[SevenNet-0 (machine-learned potential)] HfZrTiN3(0 1 0) surface [Imm2], 4.5 Å film: surface energy = 1.29 J/m²
[MACE-MPA-0 (machine-learned potential)] Ga5AlN6 [P31m], neutral N vacancy (site 3 of 3), 36-atom cell, from the pure elements: formation energy = 3.97 eV
[PBE+D3(BJ)] TaMoSe4 [P-6m2], neutral O interstitial (O(i)), 24-atom cell: density of states within about 0.4 eV of the Fermi level = 0.221 states/eV per atom
[PET-OMat-S (machine-learned potential)] NaLiC2(1 0 0) surface [Imm2], 6.1 Å film: surface energy = 0.36 J/m²
[DFT (r2SCAN)] HCdOCl [P63mc], (11-20) surface, 9.1 Å film: distance between the film's outermost nuclei = 8.033 Å, shortest distance between two atoms = 0.964 Å
[MACE-MPA-0 (machine-learned potential)] ZnSnO3 [C2/m] (remark: without LO-TO splitting): highest zone-center phonon = 630 cm⁻¹
[r2SCAN+D3(BJ)] W2MoS5Se [Cm], two-dimensional crystal, 2 layers: electron effective mass = 0.38 electron masses
[r2SCAN+rVV10] Cd2P3I(0 0 1) surface [C2/c], 14.7 Å film (remark: doubtful: a missing or small moment may come from starting with too little spin, or none): work function = 5.06 eV